Simulation summary

compound; symmetry; system; theory; remark; CQ(¹¹⁵In) [MHz]; Voronoi atomic spin population ρ [electrons]
bixbyite indium(III) oxide; -; Na substituting for In, charge -1, spin 1/2, on the In site with 6 O at a mean 2.18 Å, about C1 symmetry, nucleus: In with 6 O at 2.12 to 2.22 Å, 2.16 Å from the atom with the most spin; PBEsol on HSE06 geometries; this charge is never the stable one; -96.0; -0.006
IGZO; P2/m, monoclinic; complex formed by F substituting for O and a F interstitial, Ga and Zn ordered in rows, charge +2, spin 1, on the O site with 2 Ga and 2 Zn at a mean 1.99 Å, about C1 symmetry, nucleus: In with 6 O at 2.15 to 2.24 Å, 3.08 Å from the atom with the most spin; r2SCAN on HSE06 geometries; the defect's images may have set the spin's place; 180; -0.002